{"compound": "trigonal ordered Mg0.2Zn0.8Te", "space_group": "P3m1, no. 156", "method": "r²SCAN+rVV10 and r²SCAN", "effective mass of the hole polaron [m_0]": 1.1}
{"compound": "rhombohedral ScCrAs2", "space_group": "R-3m, no. 166", "method": "r²SCAN+SOC", "μ_orb of Cr (spins ∥ c) [μ_B]": 0.001, "μ_orb of As (spins ∥ c) [μ_B]": 0.002, "m_L(Sc) with spins along the a direction [μ_B]": -0.005, "m_L(Cr) with spins along the a direction [μ_B]": -0.004, "m_L(As) with spins along the a direction [μ_B]": 0.002}
{"compound": "tetragonal Sr2MnTiO6", "space_group": "P4/mmm, no. 123", "method": "r²SCAN", "Néel temperature [K]": 89, "T_ord (mean field) [K]": 206, "Curie-Weiss temperature θ_CW [K]": -268, "spin wave (SW) bandwidth W_SW [meV]": 35, "maximum magnon velocity [km/s]": 14, "slowest magnon speed [km/s]": 3.1}
{"compound": "orthorhombic MgSO4", "space_group": "Pnma, no. 62", "system": "vanadium at the magnesium position", "method": "r²SCAN with HSE06 band edges", "(+3/+2) defect level above the top of the valence band [eV]": 0.15, "(+3/+2) defect level below the bottom of the conduction band [eV]": 7.69, "(+2/+1) defect level above the top of the valence band [eV]": 1.40, "(+2/+1) defect level below the bottom of the conduction band [eV]": 6.44, "(+1/0) defect level above the top of the valence band [eV]": 3.46, "(+1/0) defect level below the bottom of the conduction band [eV]": 4.38}
{"compound": "YbIr2Si2", "space_group": "I4/mmm", "method": "r²SCAN", "electric field gradient (EFG) V_zz at iridium nuclei [×10²¹ V/m²]": 0.71, "EFG asymmetry parameter η at the Ir site": 0.00, "Ir NQCC (absolute value) [MHz]": 14.0, "highest NQR transition frequency for Ir [MHz]": 6.98, "electric field gradient (EFG) V_zz at silicon nuclei [×10²¹ V/m²]": 0.42}
{"compound": "hexagonal Si3N4(0001)/PbI2(0001) [4H polytype]", "method": "r²SCAN+rVV10 with HSE06 band edges", "remark": "this method missed its lab check", "conduction band offset of Si3N4 with respect to PbI2 [eV]": 4.83}
{"compound": "CaLa2Au2", "space_group": "P4/mbm", "method": "r²SCAN", "electric field gradient (EFG) V_zz at gold nuclei [×10²¹ V/m²]": 19.2, "EFG asymmetry parameter η at the Au site": 0.31, "Au NQCC (absolute value) [MHz]": 254, "highest NQR transition frequency for Au [MHz]": 129}
{"compound": "tetragonal Ti2Mn2RhIrAl2", "space_group": "P-4m2, no. 115", "method": "r²SCAN", "electric field gradient (EFG) V_zz at iridium nuclei [×10²¹ V/m²]": 5.45, "EFG asymmetry parameter η at the Ir site": 0.30, "Ir NQCC (absolute value) [MHz]": 108, "highest NQR transition frequency for Ir [MHz]": 54.6, "EFG asymmetry parameter η at the Al site": 0.08}
{"compound": "Fe(SO4)F", "space_group": "C2/c", "system": "at 600 K", "method": "r²SCAN+U", "κ_L along a [W m-1 K-1]": 3.6, "LTC along the b-axis [W m-1 K-1]": 1.4, "κ_lat (c axis) [W m-1 K-1]": 3.1}
{"compound": "CrNi3Rh2", "space_group": "C2/m", "method": "r²SCAN", "enthalpy of formation [eV/atom]": 0.03}
{"compound": "cubic Cs2BiF6", "space_group": "Fm-3m, no. 225", "method": "r²SCAN", "enthalpy of formation [eV/atom]": -2.62}
{"compound": "tetragonal Na2HgSe2", "space_group": "I4/mmm, no. 139", "method": "r²SCAN+rVV10", "Hg NQCC (absolute value) [MHz]": 677, "highest NQR transition frequency for Hg [MHz]": 338}
{"compound": "monoclinic La2ScAlO6", "space_group": "P21/c, no. 14", "system": "aluminum on the scandium site (Al_Sc), at the allowed chemical potentials that minimize its formation energy", "method": "r²SCAN with HSE06 band edges", "energy of formation for net charge +1 with the electron chemical potential at the VBM [eV]": -0.19, "energy of formation for net charge 0 with the electron chemical potential at the VBM [eV]": 0.31}
{"compound": "tetragonal BaCu2O2", "space_group": "I41/amd, no. 141", "system": "barium self-interstitial (Ba_i)", "method": "r²SCAN with HSE06 band edges", "remark": "further charges may be stable", "(+2/+1) defect level above the top of the valence band [eV]": 2.49, "(+2/+1) defect level below the bottom of the conduction band [eV]": 0.09, "(+1/0) defect level above the top of the valence band [eV]": 2.54, "(+1/0) defect level below the bottom of the conduction band [eV]": 0.04}
{"compound": "orthorhombic IrGaGe2", "space_group": "Cmcm, no. 63", "system": "193Ir Mössbauer spectroscopy", "method": "r²SCAN", "Ir Mössbauer ΔE_Q [mm/s]": 0.70, "electric field gradient (EFG) V_zz at iridium nuclei [×10²¹ V/m²]": 4.51, "EFG asymmetry parameter η at the Ir site": 0.23}
{"compound": "rhombohedral RbSmO2", "space_group": "R-3m, no. 166", "system": "vanadium at the samarium position", "method": "DD-RSH-CAM", "remark": "further charges may be stable; 4f levels left out", "(+2/+1) defect level above the top of the valence band [eV]": 2.46}
{"compound": "cubic CsMg4Mn6O15", "space_group": "Im-3m, no. 229", "method": "r²SCAN", "Curie point temperature [K]": 353, "T_ord (mean field) [K]": 605, "Curie-Weiss temperature θ_CW [K]": 605, "spin wave (SW) bandwidth W_SW [meV]": 156, "spin-wave stiffness coefficient [meV Å²]": 213, "exchange stiffness parameter [pJ/m]": 6.2}
{"compound": "monoclinic Al4TiO8", "space_group": "C2/m, no. 12", "system": "titanium on the aluminum site (Ti_Al), Wyckoff position 4i (0.24, 0, 0.63), at the chemical potential limit that most favours the defect", "method": "r²SCAN with HSE06 band edges", "remark": "further charges may be stable; Its formation energy is below zero at every Fermi level, so either the crystal takes up this defect in bulk, or a competing phase that would limit it isn't listed", "formation energy with the Fermi level at midgap [eV]": -1.58}
{"compound": "PtAl(111) on top of Pr2O2Se(0001)", "method": "r²SCAN+rVV10", "minimum interfacial distance [Å]": 1.75, "interface dipole (ID) [eV]": 1.09}
{"compound": "monoclinic RbC3O3", "space_group": "C2/m, no. 12", "method": "r²SCAN shifted to the HSE06 gap", "α_direct at λ = 589 nm [per μm]": 56}
{"compound": "chalcopyrite CuAlS2", "space_group": "I-42d", "system": "Mn on Cu's site, in the growth that favours it most", "method": "r²SCAN with HSE06 band edges", "formation energy with the Fermi level at midgap [eV]": 0.70}
{"compound": "orthorhombic MgOs3B4", "space_group": "Cmcm, no. 63", "method": "HSE06+SOC", "intrinsic Seebeck coefficient along the a axis at room temperature [μV/K]": -2, "intrinsic Seebeck coefficient along the a axis at 600 K [μV/K]": -4, "intrinsic Seebeck coefficient along the a axis at 900 K [μV/K]": -5, "S_b (undoped, 300 K) [μV/K]": 6, "S_c (undoped, 300 K) [μV/K]": 1}
{"compound": "BaGa(PO4)2", "space_group": "P-3", "method": "r²SCAN", "spin-wave stiffness coefficient [meV Å²]": 551, "exchange stiffness parameter [pJ/m]": 1.4}
{"compound": "Ti3MoIr", "space_group": "Cmcm", "method": "r²SCAN", "electric field gradient (EFG) V_zz at iridium nuclei [×10²¹ V/m²]": 2.71, "EFG asymmetry parameter η at the Ir site": 0.29}